First-principles data

At the r2SCAN+rVV10 level, (Mg, Nb)-codoped w-GaN with Mg on 25% and Nb on 12.5% of cation sites (stress-free, one quasi-random Ga30Mg12Nb6N48 cell, single domain) (remark: this method missed its lab check) shows a d33 of 7.2 pm/V, a d31 of -2.8 pm/V, a d15 of -3.3 pm/V and a d33,f piezo coefficient of a clamped thin film (c-axis direction) of 4.95 pm/V.

According to rev-vdW-DF2//r2SCAN+rVV10, the reaction HfCl4 → HfCl3* + Cl* on bare Ru(10-10) (0.92 nm² cell) (remark: not checked against measurements; its electronic state is in doubt; r2SCAN+rVV10's magnetism here may be an artefact) has a ΔE_rxn (separated reactants → adsorbed products) of -3.79 eV.